At the r2SCAN meta-GGA level, orthorhombic Rb₂LiNd(BO₃)₂ (No. 57) shows a conduction-band density-of-states effective mass of 0.51 m₀, a Nc at room temperature of 9.1e+18 cm⁻³, an energy difference between the first and second conduction bands of 0.48 eV, a mh of 6.9 m₀, a m*_DOS,h of 8.5 m₀ and an effective density of states in the valence band at room temperature of 6.2e+20 cm⁻³.
At the r2SCAN meta-GGA level, tetragonal YOF shows a conduction-band density-of-states effective mass of 0.57 m₀, a Nc at room temperature of 1.1e+19 cm⁻³, an energy difference between the first and second conduction bands of 0.86 eV, a mh of 1.9 m₀, a m*_DOS,h of 10 m₀ and an effective density of states in the valence band at room temperature of 7.9e+20 cm⁻³.
At the r2SCAN meta-GGA level, monoclinic Sr₂RhSnO₆ (No. 14) shows a conduction-band density-of-states effective mass of 4.2 m₀, a Nc at room temperature of 2.1e+20 cm⁻³, a splitting between the lowest CB and the next like-spin CB of 0.06 eV, a mh of 5.4 m₀, a m*_DOS,h of 7.0 m₀ and an effective density of states in the valence band at room temperature of 4.7e+20 cm⁻³.
According to r2SCAN+rVV10, rhombohedral Ac₂GeAt₂ (No. 166) has a conduction-band density-of-states effective mass of 2.8 m₀, a Nc at room temperature of 1.2e+20 cm⁻³, an energy difference between the first and second conduction bands of 1.91 eV, a mh of 0.87 m₀, a m*_DOS,h of 3.9 m₀ and an effective density of states in the valence band at room temperature of 1.9e+20 cm⁻³.
According to r2SCAN+U, rhombohedral TiV₂MoO₆ (No. 146) has a conduction-band density-of-states effective mass of 26 m₀, a Nc at room temperature of 3.4e+21 cm⁻³, a splitting between the lowest CB and the next like-spin CB of 0.52 eV, a mh of 15 m₀, a m*_DOS,h of 16 m₀ and an effective density of states in the valence band at room temperature of 1.6e+21 cm⁻³.
According to r2SCAN meta-GGA, Li2BeCl4 (Pnma) has a conduction-band density-of-states effective mass of 0.50 m₀, a Nc at room temperature of 9e+18 cm⁻³, an energy difference between the first and second conduction bands of 0.53 eV, a mh of 2.9 m₀, a m*_DOS,h of 2.6 m₀ and an effective density of states in the valence band at room temperature of 1.1e+20 cm⁻³.
At the r2SCAN+U level, monoclinic Mn₂ThO₆ (No. 12) shows a conduction-band density-of-states effective mass of 2.9 m₀, a Nc at room temperature of 1.2e+20 cm⁻³, a splitting between the lowest CB and the next like-spin CB of 0.36 eV, a mh of 3.1 m₀, a m*_DOS,h of 8.0 m₀ and an effective density of states in the valence band at room temperature of 5.7e+20 cm⁻³.
At the r2SCAN meta-GGA level, AgPdPtF6 (P42nm) shows a conduction-band density-of-states effective mass of 2.4 m₀, a Nc at room temperature of 9.4e+19 cm⁻³, a splitting between the lowest CB and the next like-spin CB of 0.00 eV, a spin splitting between the conduction band edges of 0.50 eV, a mh of 2.2 m₀ and a m*_DOS,h of 5.7 m₀.
At the r2SCAN+rVV10 level, monoclinic Rb₂Ce₂MgS₆ (No. 12) shows a conduction-band density-of-states effective mass of 27 m₀, a Nc at room temperature of 3.4e+21 cm⁻³, an energy difference between the first and second conduction bands of 0.00 eV, a mh of 3.5 m₀, a m*_DOS,h of 8.3 m₀ and an effective density of states in the valence band at room temperature of 6e+20 cm⁻³.
According to r2SCAN+U, NaBa2Ni3O6 (C2/m) has a conduction-band density-of-states effective mass of 11 m₀, a Nc at room temperature of 9.5e+20 cm⁻³, a splitting between the lowest CB and the next like-spin CB of 0.00 eV, a spin splitting between the conduction band edges of 0.78 eV, a mh of 12 m₀ and a m*_DOS,h of 9.1 m₀.
At the r2SCAN+rVV10 level, rhombohedral Rb₂BeGeCl₆ (No. 160) shows a conduction-band density-of-states effective mass of 0.96 m₀, a Nc at room temperature of 2.3e+19 cm⁻³, an energy difference between the first and second conduction bands of 1.10 eV, a mh of 2.7 m₀, a m*_DOS,h of 9.8 m₀ and an effective density of states in the valence band at room temperature of 7.7e+20 cm⁻³.
According to r2SCAN+rVV10, triclinic Sm₃CBr₅ (No. 2) has a conduction-band density-of-states effective mass of 3.2 m₀, a Nc at room temperature of 1.4e+20 cm⁻³, an energy difference between the first and second conduction bands of 0.55 eV, a mh of 0.98 m₀, a m*_DOS,h of 1.7 m₀ and an effective density of states in the valence band at room temperature of 5.3e+19 cm⁻³.
According to r2SCAN meta-GGA, orthorhombic K₂Co₂PdSe₄ (No. 69) has a conduction-band density-of-states effective mass of 1.6 m₀, a Nc at room temperature of 5e+19 cm⁻³, a splitting between the lowest CB and the next like-spin CB of 0.58 eV, a mh of 4.0 m₀, a m*_DOS,h of 7.1 m₀ and an effective density of states in the valence band at room temperature of 4.7e+20 cm⁻³.
According to r2SCAN+U, Ca2TiVO6 (P21/m) has a conduction-band density-of-states effective mass of 1.2 m₀, a Nc at room temperature of 3.3e+19 cm⁻³, a splitting between the lowest CB and the next like-spin CB of 0.06 eV, a mh of 6.1 m₀, a m*_DOS,h of 9.9 m₀ and an effective density of states in the valence band at room temperature of 7.8e+20 cm⁻³.
According to r2SCAN+U+rVV10, monoclinic Fe(BF₄)₂ (No. 12) has a conduction-band density-of-states effective mass of 37 m₀, a Nc at room temperature of 5.6e+21 cm⁻³, a splitting between the lowest CB and the next like-spin CB of 0.50 eV, a m*_DOS,h of 36 m₀, an effective density of states in the valence band at room temperature of 5.5e+21 cm⁻³ and a VB1–VB2 splitting in the spin channel of the VBM of 1.93 eV.
According to r2SCAN+rVV10, orthorhombic Mg₄Se₃S (No. 31) has a conduction-band density-of-states effective mass of 0.23 m₀, a Nc at room temperature of 2.8e+18 cm⁻³, an energy difference between the first and second conduction bands of 1.16 eV, a mh of 1.5 m₀, a m*_DOS,h of 2.1 m₀ and an effective density of states in the valence band at room temperature of 7.4e+19 cm⁻³.
According to r2SCAN meta-GGA, FeGeOTe (P212121) has a conduction-band density-of-states effective mass of 0.44 m₀, a Nc at room temperature of 7.4e+18 cm⁻³, a splitting between the lowest CB and the next like-spin CB of 0.60 eV, a mh of 0.39 m₀, a m*_DOS,h of 0.94 m₀ and an effective density of states in the valence band at room temperature of 2.3e+19 cm⁻³.
At the r2SCAN meta-GGA level, HfSnO4 (Cmmm) shows a conduction-band density-of-states effective mass of 0.37 m₀, a Nc at room temperature of 5.5e+18 cm⁻³, an energy difference between the first and second conduction bands of 1.96 eV, a mh of 1.8 m₀, a m*_DOS,h of 1.8 m₀ and an effective density of states in the valence band at room temperature of 6e+19 cm⁻³.
According to r2SCAN+rVV10, Li3Pm2DyTe6 (C2/m) has a conduction-band density-of-states effective mass of 1.0 m₀, a Nc at room temperature of 2.6e+19 cm⁻³, an energy difference between the first and second conduction bands of 0.49 eV, a mh of 0.54 m₀, a m*_DOS,h of 1.1 m₀ and an effective density of states in the valence band at room temperature of 3e+19 cm⁻³.
At the r2SCAN+rVV10 level, orthorhombic BaBi₂S₄ (No. 63) shows a conduction-band density-of-states effective mass of 0.37 m₀, a Nc at room temperature of 5.7e+18 cm⁻³, an energy difference between the first and second conduction bands of 0.11 eV, a mh of 0.88 m₀, a m*_DOS,h of 1.3 m₀ and an effective density of states in the valence band at room temperature of 3.7e+19 cm⁻³.
At the r2SCAN+rVV10 level, trigonal Fr₃LaBi₂O₆ (No. 164) shows a conduction-band density-of-states effective mass of 5.4 m₀, a Nc at room temperature of 3.2e+20 cm⁻³, an energy difference between the first and second conduction bands of 0.00 eV, a mh of 1.8 m₀, a m*_DOS,h of 4.2 m₀ and an effective density of states in the valence band at room temperature of 2.2e+20 cm⁻³.
At the r2SCAN+rVV10 level, triclinic C₆H₁₂O₁₂·2H₂O (No. 2) shows a conduction-band density-of-states effective mass of 0.72 m₀, a Nc at room temperature of 1.5e+19 cm⁻³, an energy difference between the first and second conduction bands of 1.54 eV, a mh of 2.0 m₀, a m*_DOS,h of 2.1 m₀ and an effective density of states in the valence band at room temperature of 7.5e+19 cm⁻³.
According to r2SCAN meta-GGA, Tb4Si2O7S3 (I41/amd) has a conduction-band density-of-states effective mass of 1.8 m₀, a Nc at room temperature of 5.9e+19 cm⁻³, an energy difference between the first and second conduction bands of 0.19 eV, a mh of 5.0 m₀, a m*_DOS,h of 3.5 m₀ and an effective density of states in the valence band at room temperature of 1.6e+20 cm⁻³.
According to r2SCAN+rVV10, rhombohedral Pb₅I₂F₈ (No. 160) has a conduction-band density-of-states effective mass of 5.8 m₀, a Nc at room temperature of 3.5e+20 cm⁻³, an energy difference between the first and second conduction bands of 0.61 eV, a mh of 1.8 m₀, a m*_DOS,h of 3.0 m₀ and an effective density of states in the valence band at room temperature of 1.3e+20 cm⁻³.